Simulation summary

Ba1 Bi1 C2 O6 (C2/c, no. 15) by DFT (r2SCAN) -> barium 5p occupation number per atom 6.0, barium 5p band centre (filled states only, Fermi level at zero) -12.82 eV, bismuth 6s occupation number per atom 1.9, bismuth 6s band centre (filled states only, Fermi level at zero) -10.80 eV, bismuth 6p occupation number per atom 1.8, bismuth 6p band centre (filled states only, Fermi level at zero) -3.64 eV